Simulation summary

Task: estimate the GLLB-SC result for Al5GaAs6 (Cm) (remark: doubtful).
Answer: m_e* 0.33 mₑ

Q: What does DFT (PBEsol) give for Pb2BaAs2O8 (P1) (+2% (010) biaxial strain, out-of-plane dimension fixed)?
A: The m_e* is 0.51 mₑ.

Q: What does PBE+D3(BJ) give for ScSb3Se4Te2 (R3m) (under uniaxial strain of +2% in the [0001] direction, other dimensions fixed) (remark: doubtful: the gap is so narrow that the bands may be inverted)?
A: The m_e* is 0.15 mₑ.

Q: What does mBJ give for Nb2LiNaO6 (R3)?
A: The m_e* is 1.78 mₑ.

Task: estimate the PBE+D3(BJ) result for SnSeS (P1) (-0.5% (001) biaxial strain) (remark: doubtful).
Answer: m_e* 0.33 mₑ

Task: estimate the DFT (PBEsol) result for a two-dimensional structure of MoW2Te2SSe3 (under an in-plane biaxial strain of -1.5%) (remark: doubtful).
Answer: m_e* 0.80 mₑ

Task: estimate the DFT (PBEsol) result for AlInSc4N6 (Cm) (sheared by +1.8% between the [100] and [010] axes) (remark: doubtful).
Answer: m_e* 0.49 mₑ

Q: What does DFT (r2SCAN) give for Hf2ZrTiO8 (C222)?
A: The m_e* is 0.97 mₑ.

Q: What does DFT (PBEsol) give for SnC2O6 (C2) (+0.75% shear strain between [001] and [010])?
A: The m_e* is 0.66 mₑ.

Q: What does GLLB-SC give for MoSeTe (P-3m1)?
A: The m_e* is 0.59 mₑ.

Q: What does r²SCAN+D3(BJ)-ATM+SOC give for ZrLi2TeO6 (R3) (+1.6% (0001) biaxial strain)?
A: The m_e* is 0.75 mₑ.

Task: estimate the DFT (PBEsol) result for Ruddlesden-Popper TiSr2O4 (I4/mmm) (remark: doubtful).
Answer: m_e* 0.59 mₑ

Task: estimate the revPBE result for Ti2ZrPb3O9 (Pm) (+0.75% (001) biaxial strain) (remark: doubtful).
Answer: m_e* 0.99 mₑ

Task: estimate the rev-vdW-DF2 result for SnGeO2 (Cmc21).
Answer: m_e* 0.45 mₑ

Task: estimate the rev-vdW-DF2 result for CdI2-type SnSe2.
Answer: m_e* 0.26 mₑ
In experiments on it, the electron mass is 0.4 m_e (trigonal).

Q: What does DFT (r2SCAN) give for GeSi3 (Pmm2) (at a pressure of 4 GPa) (remark: doubtful)?
A: The m_e* is 0.33 mₑ.